At the PBEsol level, the band of the rock of CH3 bonded to C (mixed with the rock of CH3 bonded to N; the highest in wavenumber of 3 such; 2 modes per cell) at the reacting site after the step O-H* + Hf(NEtMe)4 → O-Hf(NEtMe)3* + HNEtMe on silicon (100)-(2×1) surface with one OH group and one hydrogen atom per dimer and the groups lined up on one side of the row (1.2 nm² cell) (remark: not checked against measurements; the product may have lower forms; rough, from few k-points) shows an IR band intensity per simulation cell (sum over both field directions parallel to the surface) of 15 km/mol.
According to PBEsol, the band of the Si-O stretch of OH bonded to Hf and Si (one mode per cell) at the reacting site after the step O-H* + HfCl4 → O-HfCl3* + HCl on a-SiO2 terminated by OH at an areal density of 4.1 nm⁻² (1.5 nm² cell) (remark: not checked against measurements; one small patch, and a learned potential made the glass; the product may have lower forms; rough, from few k-points) has an IR band intensity per simulation cell (sum over both field directions parallel to the surface) of 150 km/mol.